Calculated properties

compound  symmetry  theory  net moment [μB per atom]
rhombohedral TlTe  R3m, rhombohedral  vdW-DF-cx  0.0